DFT results

According to DFT (PBE), LiBiO₃ (space group No. 167) has a mean electron effective mass of 0.49 m_e.
According to DFT (PBEsol), B1 RbBr (-2% uniaxial strain parallel to [001]) has a mean electron effective mass of 0.36 m_e.